| Crystal | Space group | System | Functional | Remark | Result |
|---|---|---|---|---|---|
| ordered Ti0.5Zr0.5N(110) surface | P4/mmm, #123 | 6.6-Å-thick slab | optB88-vdW | doubtful | density of states within about 0.2 eV of the Fermi level 0.471 states/eV per atom |
| NiPt | - | (110) film, about 8 Å thick ({100} on the underlying cubic axes), with Sn for the outermost Pt | DFT-PBE | - | density of states within about 0.2 eV of the Fermi level 1.082 states/eV per atom |
| HfTeS2 | P2_1/m, #11 | - | PBE+D3(BJ) | - | density of states within about 0.2 eV of the Fermi level 0.070 states/eV per atom |
| AuAg3 | - | (0001) film, about 10 Å thick | DFT-PBEsol | doubtful | density of states within about 0.2 eV of the Fermi level 0.204 states/eV per atom |
| L10 MnGa | P4/mmm | (110) surface, 3.8 Å film | DFT (LDA) | - | density of states within about 0.2 eV of the Fermi level 1.098 states/eV per atom; spin polarisation near the Fermi level -67.37 %; largest spin moment on one atom 3.569 μB |
| ReTi | - | (010)-oriented film, ≈9-Å-thick layer, film plane {110} in the underlying cubic frame, outermost Ti exchanged for Hf | WC | - | density of states within about 0.2 eV of the Fermi level 1.069 states/eV per atom |
| ZrSi2 | Cmcm | (001) surface, 11.0 Å film | DFT-PBEsol | - | density of states within about 0.2 eV of the Fermi level 0.286 states/eV per atom |
| TiSSe | P3m1 | sheet, 1 layer | DFT-PBEsol | - | density of states within about 0.2 eV of the Fermi level 0.265 states/eV per atom |
| VTeSe | P3m1, #156 | - | DFT (LDA) | - | density of states within about 0.2 eV of the Fermi level 0.932 states/eV per atom; mean Fermi velocity 2.644 10⁵ m/s; largest spin moment on one atom 0.001 μB; spin polarisation near the Fermi level -0.40 % |
| dhcp aluminium | P6_3/mmc, #194 | - | DFT-r2SCAN | - | density of states within about 0.2 eV of the Fermi level 0.369 states/eV per atom; mean Fermi velocity 13.47 10⁵ m/s |
| fcc metallic silver(110) surface | - | 13.2-Å-thick slab | DFT-PBE | - | density of states within about 0.2 eV of the Fermi level 0.281 states/eV per atom |
| ZnAg3(111) surface | Pm-3m, #221 | 9.2-Å-thick slab | revPBE | doubtful | density of states within about 0.2 eV of the Fermi level 0.341 states/eV per atom |
| face-centered cubic palladium(111) surface | - | 13.7-Å-thick slab | MS2 | - | density of states within about 0.2 eV of the Fermi level 2.086 states/eV per atom |
| NiCoSi2(100) surface | Pmn2_1, #31 | 4.7-Å-thick slab | DFT (LDA) | - | density of states within about 0.2 eV of the Fermi level 0.582 states/eV per atom |
| L21 InCu2Lu(110) surface | - | 9.3-Å-thick slab | PBE+D3(BJ) | - | density of states within about 0.2 eV of the Fermi level 0.519 states/eV per atom |
| PdNi | R-3m, #166 | - | DFT-PBE | - | density of states within about 0.2 eV of the Fermi level 1.495 states/eV per atom; mean Fermi velocity 3.032 10⁵ m/s; spin polarisation near the Fermi level -75.87 %; largest spin moment on one atom 0.798 μB |
| ZrGeSb | P4/nmm, #129 | - | optB86b-vdW | - | density of states within about 0.2 eV of the Fermi level 0.344 states/eV per atom |
| BaFe2S4 | I4/m | (100) surface, 7.3 Å film | RPBE | doubtful | density of states within about 0.2 eV of the Fermi level 0.954 states/eV per atom |
| NiPdSi(10-10) surface | P-62m, #189 | 10.7-Å-thick slab | DFT-PBEsol | - | density of states within about 0.2 eV of the Fermi level 0.342 states/eV per atom |
| rock-salt LaSb | Fm-3m | (001) surface, 19.6 Å film | rev-vdW-DF2 | doubtful | density of states within about 0.2 eV of the Fermi level 0.103 states/eV per atom |
| Ti2C | R-3m | (11-20) surface, 4.6 Å film | DFT (LDA) | - | density of states within about 0.2 eV of the Fermi level 1.243 states/eV per atom |
| ordered PtSe1.75Te0.25 | Cm, #8 | 2D sheet, 2L | PBE+D3(BJ) | - | density of states within about 0.2 eV of the Fermi level 0.225 states/eV per atom |
| CrTi3CN3(010) surface | Cm, #8 | 4.5-Å-thick slab | DFT-r2SCAN | - | density of states within about 0.2 eV of the Fermi level 0.434 states/eV per atom; spin polarisation near the Fermi level 20.20 %; largest spin moment on one atom 1.905 μB |
| Al6Co2RhRu3(100) surface | P2/m, #10 | 6.2-Å-thick slab | DFT-r2SCAN | - | density of states within about 0.2 eV of the Fermi level 0.739 states/eV per atom |
| Al4Ni3(001) surface | C2/m, #12 | 4.5-Å-thick slab | vdW-DF-cx | - | density of states within about 0.2 eV of the Fermi level 0.587 states/eV per atom |
| Co2NiGe | Fm-3m | - | DFT-PBEsol | - | density of states within about 0.2 eV of the Fermi level 1.241 states/eV per atom; mean Fermi velocity 2.328 10⁵ m/s; spin polarisation near the Fermi level -56.66 %; elastic constant C11 214.9 GPa; elastic constant C12 219.3 GPa; elastic constant C44 143.5 GPa |
| zirconium(III) nitride(10-10) surface | P6_3/mmc, #194 | 8.3-Å-thick slab | DFT-r2SCAN | - | density of states within about 0.2 eV of the Fermi level 0.356 states/eV per atom |
| SnVS2Se2 | Pm, #6 | - | PBE+D3(BJ) | - | density of states within about 0.2 eV of the Fermi level 0.464 states/eV per atom; spin polarisation near the Fermi level 45.91 %; largest spin moment on one atom 0.814 μB |
| Cu2InSb(11-20) surface | P-6m2, #187 | 12.6-Å-thick slab | DFT-PBE | - | density of states within about 0.2 eV of the Fermi level 0.389 states/eV per atom |
| TiTaN2 | P-3m1 | - | DFT-PBE | - | density of states within about 0.2 eV of the Fermi level 0.563 states/eV per atom; mean Fermi velocity 3.471 10⁵ m/s |
| RuNiAl2 | P4/mmm | (110) surface, 6.3 Å film | DFT-PBE | - | density of states within about 0.2 eV of the Fermi level 0.503 states/eV per atom |
| SnTaTe4 | P2/m, #10 | 2D sheet, number of layers: 1 | DFT-PBEsol | doubtful | density of states within about 0.2 eV of the Fermi level 0.318 states/eV per atom |